amorphous InGaZnO$_4$, O atom (neighbours Ga at 1.91 Å (which has 4 O), Ga at 1.94 Å (4 O), In at 2.20 Å (5 O), Zn at 2.24 Å (4 O); 3.59 Å from the defect) at an O vacancy (charge 0; the missing O was bonded to 1 In, 1 Ga and 2 Zn; nearest metals Ga at 1.7 Å, Zn at 1.8 Å, Zn at 2.3 Å, In at 2.4 Å and Zn at 3.2 Å) by LAK ΔSCF on r²SCAN geometries (remark: not checked against measurements; a learned potential made the glass) → O 1s chemical shift in binding energy, referenced to the average of all O sites in the defect-free film 0.90 eV